{"compound": "orthorhombic Ga2Te5", "space_group": "Cmc21", "system": "+0.8% uniaxial deformation along [100]", "method": "r2SCAN+D3(BJ)", "elastic strain energy [meV per atom]": 0.379, "uniaxial stress σ (positive in tension) [GPa]": 0.472}